Calculated properties

Yb₄H₄Br₃Cl (I4mm); TPSS (remark: doubtful: it includes the strain energy of another functional's geometry); energy of mixing from YbHCl and YbHBr in the P4/nmm structure: 4.554 meV/atom